At the r²SCAN+U and HSE06 level, CaNi2O4 (space group P2/c) shows a highest polar LO phonon frequency of 686 cm^-1.

According to r²SCAN and r²SCAN+rVV10, Sr2ZnSbN (space group P2_1/m, #11) has a highest polar LO phonon frequency of 657 cm^-1.

According to r2SCAN, beta-dilithium sulfate (space group P2_1/c, #14) has a highest polar LO phonon frequency of 1227 cm^-1.

At the r²SCAN+U and HSE06 level, Ba2FeO3F (space group P4/nmm, #129) shows a highest polar LO phonon frequency of 615 cm^-1.